tetragonal CaRu2Ge2 (I4/mmm, no. 139) by r²SCAN => bulk modulus B 113 GPa
HfCu4Zn (F-43m) by r²SCAN => bulk modulus B 154 GPa
Ni5RhZn6 (Cmmm) by r²SCAN => bulk modulus B 174 GPa
tetragonal V2MoGe (P42/mmc, no. 131) by r²SCAN => bulk modulus B 218 GPa
monoclinic Y3CoRh (P21/m, no. 11) by r²SCAN => bulk modulus B 67 GPa
hexagonal Y2Co3Ga (P63/mmc, no. 194) by r²SCAN => bulk modulus B 101 GPa
monoclinic C11H14O3S2 (P21, no. 4) by r2SCAN+rVV10 => bulk modulus B 12 GPa
triclinic Ag3Cr(NH3)6(CN)6·2H2O (P-1, no. 2) by r2SCAN+rVV10 => bulk modulus B 20 GPa
tetragonal ordered Ni7Ga0.5Al0.5 (P4/mmm, no. 123) by r²SCAN => bulk modulus B 209 GPa
rhombohedral Y8CSe4S3 (R-3m, no. 166) by r²SCAN => bulk modulus B 90 GPa
orthorhombic Nb6Mo5Ir (Immm, no. 71) by r²SCAN => bulk modulus B 234 GPa
L12 TiZn3 (Pm-3m) by r²SCAN => bulk modulus B 112 GPa
triclinic Ag3SbF12 (P-1, no. 2) by r²SCAN => bulk modulus B 22 GPa
Cs3Li2GaMo4O16 (I-42d) by r²SCAN => bulk modulus B 23 GPa
monoclinic SrLaN2 (C2/m, no. 12) by r²SCAN => bulk modulus B 50 GPa
PtIn4 (P4/mmm) by r²SCAN => bulk modulus B 68 GPa